DFT results

transfer of one hydrogen atom from CH$_{3}$CH$_{2}$OH* to the surface, leaving CH$_{3}$CH$_{2}$O*, on Ru(0001) initially covered with 1.9 EtCp groups/nm², cell cross-section 1.59 nm^2 / harmonic transition-state theory on RPBE//rev-vdW-DF2 / log₁₀(k_−1/s⁻¹), reverse step, per site with θ = 1 for each reacting adsorbate, T = 300 °C 2.5